Computed values

ZnMoO3 (space group C2/c) | r2SCAN+U | calculated lowest direct bandgap 0.60 eV
IrOF4 (space group P-3c1) | r²SCAN | calculated band-gap energy 0.59 eV